First-principles data

r2SCAN+rVV10 predicts that SrCaGa6 (#74) has a density of 5.32 g/cm³, an energy above competing phases of 26 meV/atom, a cohesive energy of 3.30 eV/atom and a states at Fermi level of 0.26 per eV per atom.

r2SCAN+rVV10 predicts that BC2N (#38) has a density of 2.30 g/cm³, an energy above competing phases of 247 meV/atom and a cohesive energy of 7.09 eV/atom.

DFT-r2SCAN predicts that Na3Sc(BO3)2 (#149) has a density of 2.73 g/cm³ and a cohesive energy of 5.65 eV/atom.

DFT-PBEsol gives Au3Cd (P63/mmc) a density of 16.71 g/cm³ and a states at Fermi level of 0.26 per eV per atom.